Computed values

Al [Fm-3m], randomly placed Ti atoms on Al sites, 12.0 per 100 lattice sites by r²SCAN on PBEsol geometries → density of states at the Fermi level 0.47 states/(eV atom)
gas-phase conversion of Pt(CH3)2(CO)2 to Pt(CH3CH2O)(CH3)(CO)2 via protonolysis by CH3CH2OH with release of CH4 by PW6B95-D3(BJ)//ωB97X-D3(BJ) (remark: the same calculation in ωB97M-V missed its lab check on transition metals' reaction enthalpies) → reaction enthalpy at 298 K -20.1 kJ/mol